Simulation summary

Calculations on ClPSi (R3m, no. 160) with r2SCAN+rVV10 yield a net moment of 0.0 μB per atom. With r²SCAN, we obtain for Ni₂P₃S (Pm, no. 6) a net moment of 0.0 μB per atom. Calculations on rock-salt SeY with GGA-PBEsol yield a net moment of 0.0 μB per atom. Calculations on F₂O₃P₆Si₂ (P2, no. 3) with r2SCAN+rVV10 yield a net moment of 0.0 μB per atom. Calculations on BHLu₂Pd₆ (Fm-3m, no. 225) with r²SCAN yield a net moment of 0.0 μB per atom. With r²SCAN, we obtain for silver lead bromide (Ag₂PbBr₄) (I4/mmm, no. 139) a net moment of 0.0 μB per atom. With GGA-PBEsol, we obtain for intermetallic PdGaAl (Pnma, no. 62) a net moment of 0.0 μB per atom. Calculations on lithium nickel molybdenum oxide (Li₃NiMoO₅) (P-1, no. 2) with r2SCAN+U yield a net moment of 0.0 μB per atom. Calculations on ZrTaWTc3 (P3m1) with r²SCAN yield a net moment of 0.0 μB per atom. With r²SCAN, we obtain for Mg3Ir (P63cm) a net moment of 0.0 μB per atom. Calculations on strontium magnesium fluoride (SrMgF₄) (Cmcm, no. 63) with r²SCAN yield a net moment of 0.0 μB per atom. Calculations on Zn2(SO4)S (I-42d) with r²SCAN yield a net moment of 0.0 μB per atom. With r2SCAN+rVV10, we obtain for sodium palladium platinum selenide (Na₂PdPt₂Se₄) (Fmmm, no. 69) a net moment of 0.0 μB per atom. Calculations on lithium magnesium palladium silicide (Li₄Mg₂Pd₃Si₃) (P3m1, no. 156) with r²SCAN yield a net moment of 0.0 μB per atom. With r2SCAN+rVV10, we obtain for potassium cobalt platinum telluride (K₂CoPt₃Te₆) (P-3m1, no. 164) a net moment of 0.0 μB per atom. Calculations on intermetallic Zr₃Pt (Pm-3n, no. 223) with r2SCAN+rVV10 yield a net moment of 0.0 μB per atom. Calculations on zirconium sulfide (Zr₃S₂) (R32, no. 155) with r²SCAN yield a net moment of 0.0 μB per atom. Calculations on K2SnF6 (P42/mnm) with r²SCAN yield a net moment of 0.0 μB per atom. Calculations on MgWC2 (R-3m) with r²SCAN yield a net moment of 0.0 μB per atom. With GGA-PBEsol, we obtain for intermetallic Mg₂In (I4₁/amd, no. 141) a net moment of 0.0 μB per atom. Calculations on silver yttrium telluride (AgYTe₂) (P-42₁m, no. 113) with r²SCAN yield a net moment of 0.0 μB per atom. Calculations on BaO₃Sb (R-3, no. 148) with HSE yield a net moment of 0.0 μB per atom. Calculations on titanium tungsten boride (TiWB₂) (Amm2, no. 38) with r²SCAN yield a net moment of 0.0 μB per atom. Calculations on indium telluride (InTe) (Cmc2₁, no. 36) with r²SCAN yield a net moment of 0.0 μB per atom. Calculations on potassium cadmium oxide (K₂CdO₂) (Pbcn, no. 60) with r²SCAN yield a net moment of 0.0 μB per atom. With r²SCAN, we obtain for silver palladium chloride (Ag₂PdCl₄) (Cmce, no. 64) a net moment of 0.0 μB per atom. With r2SCAN+rVV10, we obtain for Tl2SnO3 (Pnma) a net moment of 0.0 μB per atom. Calculations on cesium tin bromide (CsSnBr₃) (Cmcm, no. 63) with r2SCAN+rVV10 yield a net moment of 0.0 μB per atom. Calculations on lead uranium oxide (Pb₃UO₆) (Pnma, no. 62) with r²SCAN yield a net moment of 0.0 μB per atom. With r²SCAN, we obtain for SiP2O7 (P63/m) a net moment of 0.0 μB per atom. Calculations on ZnBe(SeCN)4 (P21) with r²SCAN yield a net moment of 0.0 μB per atom. Calculations on BrCs₂F₄Ga (P4/mmm, no. 123) with r2SCAN+rVV10 yield a net moment of 0.0 μB per atom.